{"formula": "a-In–Ga–Zn–O with cation ratio In:Ga:Zn = 1:2:1", "case": "random atom, defect-free", "xc": "LAK ΔSCF on r2SCAN geometries", "remark": "not checked against measurements; a learned potential made the glass", "XPS binding-energy shift of In 3d from the indium average in the defect-free film (highest value among 8 sites) [eV]": 0.62, "In 3d XPS BE shift variability between sites (1 SD, n = 8) [eV]": 0.37, "In 3d core-level shift (CLS) averaged over the 5 sites with 5 O as bonded neighbours and referenced to the mean In binding energy in the defect-free film [eV]": 0.25, "In 3d core-level shift (CLS) averaged over the 3 sites with 6 O as bonded neighbours and referenced to the mean In binding energy in the defect-free film [eV]": -0.27, "avg. ΔBE(O 1s) (32 sites, vs. mean O BE of the defect-free film) [eV]": 0.06, "minimum ΔEB(O 1s) over 32 sites, referenced to the mean for O in the defect-free film [eV]": -0.84}
{"formula": "[Ru(NO3)2(H2O)4]⁺(aq)", "case": "octahedral, doublet, ligand bound by 2 O; ligand, in any protonation state: nitrate", "xc": "ωB97M-V/SMD//B3LYP-D4 with 12 explicit outer waters", "total IAO charge on the outer water molecules [e]": 0.55}
{"formula": "ZnEt2 adsorbed on Ge(100)-(2×1), with one H on each dimer atom", "case": "molecularly adsorbed at 0.78 per nm²", "xc": "r2SCAN+rVV10", "remark": "at best metastable, as a reacted form is lower in r2SCAN+rVV10", "shortest nonbonded Zn···H distance between adsorbate Zn and surface H [Å]": 2.39}
{"formula": "a-HfO2 (6.7 OH/nm²)", "case": "tetrakis(dimethylamido)hafnium adsorbed on a full inhibitor layer of trichloro(propyl)silane (bound by Si(nPr)Cl3 + H* → SiC3H7Cl2* + HCl; 2.5 per nm²), lateral cell area 1.19 nm², under 10 Pa of gas", "xc": "transition-state theory on rev-vdW-DF2//r2SCAN+rVV10", "remark": "not checked against measurements; one patch of a glass that a learned potential made; with estimated vibrations", "common logarithm of the fraction of sites occupied by the intact molecule at equilibrium at 250 °C, disregarding reactions": -8.8}
{"formula": "organosilicate glass (SiCOH) with two methyl groups to three Si (modelled as Si27C18O45H54)", "case": "reaction Si-CH3 + H2O → Si-OH + CH4 of one molecule with one Si-CH3 bond, at one 1.84 Å bond picked for a low product, with the attacked Si bonded to 3 O and 1 C, and the leaving C to 3 H and 1 Si at angles of 107°, 112° and 113° to the bond", "xc": "r2SCAN on r2SCAN+rVV10 geometries", "remark": "the same calculation in r2SCAN+rVV10 missed its lab check on reaction energies; the glass is a bond-switching model", "E_products − E_reactants (free molecule and empty glass as reactants, byproduct removed to the gas phase) [eV]": -1.44}
{"formula": "a-SiO2 (4.1 OH/nm²)", "case": "reaction O-H* + SiMe3(NHSiMe3) → O-SiMe2(NHSiMe3)* + CH4 (first ligand exchange), 1.45 nm² supercell", "xc": "HSE06-D3(BJ)//r2SCAN+rVV10", "remark": "one patch of a glass that a learned potential made", "computed thin-slab Eg including surface states prior to reaction [eV]": 7.32, "E_HOMO − E_vac of the slab before the reaction step [eV]": -9.09, "vacuum-aligned lowest empty level of the slab before the surface reaction [eV]": -1.78, "computed electronic gap of the thin slab model with its surface states following the reaction and release of any volatile product [eV]": 5.51, "highest occupied level of the slab relative to the vacuum level after the reaction and removal of any gaseous product [eV]": -6.94, "energy of the slab's lowest unoccupied state relative to the vacuum level after reaction and removal of any gas-phase product [eV]": -1.43}
{"formula": "CH3CCH on the Si-terminated IrSi(011) surface (axes b < a < c)", "xc": "RPBE//rev-vdW-DF2", "remark": "the same calculation in rev-vdW-DF2 missed its lab check", "adsorption energy ΔE_ads (exothermic negative) [eV]": -1.30, "ΔE_form (ref. CH4(g) and H2(g)) [eV]": 3.66}
{"formula": "clean Mo(110)", "case": "ordered monolayer of the alkyne C6H10 (R-C≡CH → RCC* + ½ H2, R = butyl), 4.77 × 10¹⁴ molecules/cm², 1 per cell", "xc": "optB88-vdW on rev-vdW-DF2 geometries", "remark": "this kind of calculation missed its lab check; such changes were mostly too negative; noisy by about 0.05 eV", "work function shift ΔΦ on coating [eV]": -0.85}
{"formula": "gaseous NiHI", "case": "name: hydridoiodonickel", "xc": "r2SCAN-D4//ωB97X-D3(BJ)", "remark": "not checked against measurements; an electronic state is unsure; probably a little low, as the bonds to iodine come out too short", "vertical electron affinity [eV]": 2.24}
{"formula": "MnP-type PdGe", "sg": "Pnma", "case": "b is the shortest and c the longest lattice vector", "xc": "r2SCAN + Boltzmann transport with electron-phonon scattering", "remark": "this method missed its lab check on Hall coefficients for a constant mean free path", "ordinary low-field Hall coefficient RH for B ∥ a at 295 K (negative for electrons) [×10⁻¹⁰ m³/C]": -0.830, "low-field ordinary Hall constant at 295 K for a field applied along the b direction (positive if hole-like) [×10⁻¹⁰ m³/C]": -2.70, "low-field ordinary RH (295 K, H ∥ c) [×10⁻¹⁰ m³/C]": -0.141, "ordinary Hall coefficient R0 in the weak-field limit at 295 K, averaged over directions (negative for electron-like carriers) [×10⁻¹⁰ m³/C]": -1.22, "lattice-scattering-limited Hall mobility at 295 K based on averages over directions [cm2/V·s]": 8.4}
{"formula": "rutile (TiO2)", "case": "F_O center, charge 0, spin 1/2, about Cs symmetry, nucleus: O with 3 Ti at 1.90 to 2.04 Å, 2.04 Å from the atom with the most spin", "xc": "DD-PBE0 on HSE06 geometries", "Fermi contact hyperfine coupling a_iso of ¹⁷O [MHz]": 2.94, "b(¹⁷O) in A∥ = a + 2b [MHz]": -1.37, "site spin magnetisation (Voronoi-cell integration) [electrons]": 0.012}
{"formula": "S substituting for Co at the Σ3 (112)[1-10] symmetric tilt grain boundary in fluorite CoSi2", "case": "with 0.96 solute atoms per square nanometre", "xc": "r2SCAN + Landauer transport", "remark": "this method missed its lab check on pure metals' clean boundaries; may not be converged", "solute-induced increase in specific grain boundary resistance [fΩ m²]": -0.24, "resistance–area product (RA) [fΩ m²]": 1.46, "1 − T̄ (T̄ = mean electron transmission probability) [%]": 54.3, "Landauer–Büttiker conductance per unit area [×10¹⁵ S/m²]": 0.3707}
{"formula": "InGaZnO4", "sg": "P2/m", "case": "Os_Ga center, ordered cation arrangement, net magnetization 2 μB (q = +1), 3 μB (q = 0)", "xc": "r2SCAN meta-GGA", "remark": "a lower electronic state was found; one charge would lose its carrier to a band; such values missed their lab check", "relaxation energy in charge state +1, from the equilibrium geometry of charge state 0 [eV]": 1.04, "Huang–Rhys factor for lattice relaxation after the charge-state change 0 → +1, evaluated in charge state +1": 30, "effective phonon frequency ħΩ for charge state +1 in the +1/0 configuration coordinate diagram [meV]": 30, "effective phonon frequency ħΩ for charge state 0 in the +1/0 configuration coordinate diagram [meV]": 24, "free-to-bound emission linewidth at 0 K (hole capture in charge state 0) [eV]": 0.43}
{"formula": "CH3CH2CH2CH3(ads) → CH3CH2CH2CH2(ads) + H(ads) on the Pt(111) surface", "xc": "rev-vdW-DF2", "stretched C-H bond length in the TS geometry (bond breaking) [Å]": 1.53, "magnitude of the TS imaginary frequency with the slab atoms held fixed [cm^-1]": 928, "q_Bader(ads) at the TS [e]": 0.21, "zero-point energy contribution to the forward activation barrier [eV]": -0.12}
{"formula": "MgO", "sg": "Fm-3m", "case": "N migration by the interstitial mechanism, path: the lowest for long-range travel, charge +1", "xc": "HSE06 hybrid DFT", "remark": "the supercell may bias an open shell's anisotropy; not checked against measurements", "lowest principal value of the elastic dipole difference, saddle point minus orientation-averaged ground state (positive = expansive) [eV]": -6.2, "second-largest eigenvalue of the migration dipole tensor P_sad − ⟨Pgs⟩, ground state averaged over its orientations, positive sign for dilation [eV]": -3.5, "largest principal value of the saddle-point elastic dipole tensor relative to the orientationally averaged ground-state dipole tensor (positive for lattice expansion) [eV]": 8.7}
{"formula": "Cu2O(100) with 5.6 bridging OH per nm² (a model of copper's native oxide)", "case": "reaction O-H* + Hf(OtBu)4 → O-Hf(OtBu)3* + tBuOH (Hf(OtBu)4 = tetrakis(tert-butoxo)hafnium), 1.43 nm² cell, gas at 10 Pa", "xc": "transition-state theory on r2SCAN+rVV10", "remark": "this method missed its lab check on sticking probabilities; crowded by its periodic images; includes a rearrangement of the surface", "lg(r_net / s⁻¹) per site, competing pathways excluded, T = 150 °C": 4.1, "lg(r_net / s⁻¹) per site, competing pathways excluded, T = 250 °C": 4.0, "lg(r_net / s⁻¹) per site, competing pathways excluded, T = 350 °C": 3.1, "lg(r_net / s⁻¹) per site, competing pathways excluded, T = 450 °C": 1.9}
{"formula": "cubic Y2O3", "sg": "Ia-3", "case": "Si_Y center, charge -1, C1 symmetry, local vibrational mode: the 3rd highest of 3", "xc": "r2SCAN meta-GGA", "mode kinetic energy fraction on O at 1.71 Å from the defect's Si": 0.40, "KE(O)/KE(mode) for O at 1.70 Å from defect Si (higher ratio of 2 such atoms)": 0.23, "mode kinetic energy fraction on the defect Si": 0.21, "fraction of the mode's kinetic energy on an O atom 1.70 Å from the defect's Si (smaller fraction of 2 such atoms)": 0.07, "angle of the mode eigenvector to a ⟨110⟩ axis at the defect's silicon atom [deg]": 22}
{"formula": "binding of NO3⁻ to [Sn(OH)4(H2O)2] in water with uptake of one H⁺ to form [Sn(NO3)(OH)3(H2O)2] and H2O", "case": "ligand, in any protonation state: nitrate", "xc": "r2SCAN-D4/SMD//B3LYP-D4 with 12 explicit outer waters", "remark": "not checked against measurements, and ωB97M-V/SMD's mean absolute error on binding constants is 1.8 log units", "log10(Keq) at T = 25 °C": 1.2}
{"formula": "the gas-phase dissociative electron attachment e⁻ + c-C4H2F4 → C4HF4⁻ (SMILES FC1(F)[C]=CC1(F)F) + H", "case": "parent molecule: 3,3,4,4-tetrafluorocyclobutene", "xc": "ωB97M-V//ωB97X-D3(BJ)", "remark": "not checked against measurements", "0 K thermochemical threshold energy [eV]": 2.26}
{"formula": "freestanding Hf0.5Zr0.5O2 membrane with (111) faces and 5 cation layers, derived from the polar oIII polymorph (Pca2_1)", "case": "polar axis c, Hf and Zr in alternate planes, in-plane lattice relaxed, with areas as cut, bare", "xc": "one-shot HSE06 on r2SCAN+rVV10 orbitals and geometries", "remark": "not checked against measurements", "energy of the parent bulk crystal relative to the bulk monoclinic (P21/c) phase [meV per cation]": 66.1}
{"formula": "unsupported w-GaN(11-20) film (P6_3mc, 5 cation layers)", "case": "clean surface", "xc": "HSE06 on r2SCAN+rVV10 geometries", "remark": "not checked against measurements; the k-mesh can miss a band edge", "two-surface average ionization energy (IE) [eV]": 6.49, "depth of the conduction band minimum below the vacuum level, averaged over both faces [eV]": 3.56, "computed energy gap (counting any surface states) [eV]": 2.93}
{"formula": "vacant O site with 2 N occupying 2 adjacent O sites, near the amorphous Al2O3/amorphous InGa3Zn2O8 interface", "case": "distance from interface 1 into the amorphous Al2O3: 0.7 Å", "xc": "HSE06 hybrid DFT", "remark": "one site in one model; includes a wider rearrangement of the stack; this method missed its lab check", "(+4/+3) charge transition level above the a-InGa3Zn2O8 VBM [eV]": 1.03}
{"formula": "gaseous MnCl(CO)2⁻", "case": "quartet, anion of: dicarbonylchloromanganese", "xc": "B2GP-PLYP-D3(BJ)//ωB97X-D3(BJ)", "remark": "the doublet is spin-contaminated, so the true gap may differ much; a ground state's spin is unsure", "electronic energy of the doublet relative to the quartet [eV]": -0.03}
{"formula": "one Pd atom on free-standing monolayer 1H-MoSe2 with O in place of one Se of the upper face", "case": "where it lands from above, in a periodic sheet of 81 atoms", "xc": "r2SCAN+rVV10", "ε_HOMO relative to E_vac on the atom's side [eV]": -5.29, "LUMO energy relative to the vacuum level on the atom's side [eV]": -3.96}
{"formula": "a free-standing (0001) film of 2 cation layers cut from wurtzite (P63mc) AlN", "case": "2×2 cell, with 3 × (F⁻ added on the positive face and H⁺ added on the negative face) per 33 Å² cell", "xc": "LDA on r2SCAN+rVV10 geometries", "remark": "not checked against measurements; rough, as the bare film leaves this phase", "reaction energy relative to the bare film per pair of charges added to the surfaces, with uptake of HF (negative if favorable) [eV]": -2.243}
{"formula": "gas-phase ion-pair formation e⁻ + Rh(Me-amd)2 → Rh(Me-amd)⁺ + Me-amd⁻ + e⁻", "case": "Me-amd: N,N'-dimethylacetamidinato", "xc": "r2SCAN-D4//ωB97X-D3(BJ)", "remark": "not checked against measurements", "0 K thermochemical threshold energy [eV]": 8.59}
{"formula": "bilayer of α-In2Se3-type In2S3 (fourfold side down) sliding from AbBcA BaAcB to AbBcA CbBaC stacking", "case": "stacking listed bottom to top, anions in uppercase", "xc": "r2SCAN+rVV10", "remark": "a layer's own planes slip at some shifts, so it may keep its form only by symmetry", "lattice constant a (taken from the isolated layer and kept fixed) [Å]": 3.868}
{"formula": "Si", "case": "(In_Si + V_Si) complex, net spin moment: 2 μB for charge -1, 1 μB for charge -2", "xc": "HISS", "remark": "it has rearranged away from the named sites; the spin is unsure; such barriers missed their lab check, and real ones can be far lower", "classical e⁻ capture barrier (CCD curve crossing, q_initial = -1) [eV]": 0.00, "Marcus barrier for electron capture in charge state -1 [eV]": 0.00}
{"formula": "the gas-phase reaction [Hf(NH2)4]2 → 2 Hf(NH2)4", "xc": "a collision-limit estimate on r2SCAN-D4//PBE0-D3(BJ)", "remark": "not checked against measurements", "log10(k∞,max/s⁻¹) at 200 °C": 4.6, "log10(k∞,max/s⁻¹) at 300 °C": 7.5, "log10(k∞,max/s⁻¹) at 400 °C": 9.5}
{"formula": "monoclinic HfO2, space group P21/c, with Y on 3.12% and Nb on 3.12% of cation sites", "case": "relaxed lattice parameters and positions (zero stress), one Hf30YNbO64 SQS, no configurational averaging", "xc": "r2SCAN+rVV10", "crystal density [g/cm3]": 9.916, "effective infrared-active mode frequency [cm^-1]": 343}
{"formula": "aqueous cleavage of the Ge-O bond of GeF3-OSiH3 (a cluster model of SiGe's oxide) by H2O2 (keeping its O-O bond)", "case": "3 additional explicit water molecules, 1 M etchant, associative mechanism", "xc": "PBE0-D3(BJ)/SMD//B3LYP-D4", "remark": "this method missed its lab check; no saddle was found, so a constrained structure stands in for it", "ΔG‡(TS1) vs. separated reactants (Ge–O formation + H transfer, 25 °C) [kJ/mol]": 34.9}
{"formula": "Ta,N-codoped polar orthorhombic HfO2 (Pca2₁) with Ta on 3.12% of cation sites and N on 1.56% of anion sites", "case": "no applied stress, one quasirandom Hf31TaO63N supercell, lowest-energy route found for polarity inversion of 32 f.u., path unconstrained", "xc": "HSE06 on r2SCAN+rVV10 geometries", "computed energy gap (at the transition state) [eV]": 5.16}